PET-OMat-S (machine-learned potential) run on CoCu6 (R-3m), (0001) surface, 14.4 Å thick film finished: surface energy = 1.4 J/m²
DFT-r2SCAN run on Sc2SiSe (R-3m), (10-10) surface, 10.9 Å film finished: surface energy = 1.7 J/m²
PET-OMat-S (machine-learned potential) run on CoSn4 (Ccce), (010) surface, 23.0 Å thick film finished: surface energy = 0.4 J/m²
DFT-r2SCAN run on lithium-intercalated graphite (LiC6), (10-10) surface, 3.7 Å thick film finished: surface energy = 3.8 J/m²
vdW-DF-C09 run on K2MnCl4Br2 (I4/mmm), (101) surface, 22.6 Å thick film (remark: doubtful: it includes the strain energy of another functional's geometry) finished: surface energy = 0.2 J/m²
MACE-MPA-0 (machine-learned potential) run on Ta2PtPd4 (C2/m), (001) surface, 12.6 Å thick film finished: surface energy = 2.1 J/m²
MACE-MPA-0 (machine-learned potential) run on U2CrN3 (Immm), (010) surface, 3.7 Å thick film finished: surface energy = 1.8 J/m²
PET-MAD-S 1.6+D3(BJ) (machine-learned potential) run on Ba2Se3 (I41md), (110) surface, 8.6 Å thick film finished: surface energy = 0.5 J/m²
DFT-HSE06 run on CoPdNi2 (P4/mmm), (110) surface, 5.4 Å thick film (remark: doubtful: it includes the strain energy of another functional's geometry) finished: surface energy = 1.1 J/m²
PET-OMat-S+D3(BJ) (machine-learned potential) run on MgVO3 (Cmcm), (010) surface, 10.1 Å thick film finished: surface energy = 1.0 J/m²
HSE03 run on Rh8Ni (I4/mmm), (110) surface, 11.3 Å thick film (remark: doubtful: it includes the strain energy of another functional's geometry) finished: surface energy = 2.5 J/m²
DFT-r2SCAN run on MoRuAl (I4mm), (110) surface, 4.2 Å film finished: surface energy = 2.6 J/m²
EAM (force field) run on Ti2W (I4/mmm), (110) surface, 13.5 Å thick film finished: surface energy = 1.7 J/m²
DFT-r2SCAN run on Al2GaP2As (Imm2), (010) surface, 7.8 Å film finished: surface energy = 0.9 J/m²
DFT-PBEsol run on BaPdSn3 (I4mm), (100) surface, 9.8 Å film finished: surface energy = 0.7 J/m²
DFT-PBEsol run on In4GeS3 (I4/mmm), (100) surface, 5.6 Å thick film finished: surface energy = 0.3 J/m²